According to r2SCAN meta-GGA, tetragonal BaPtIn$_{2}$Sn (I4mm, tetragonal) has a width of hyperbolic range of 0.00 eV and a mean interband ε2 from 800 to 2500 nm of 23.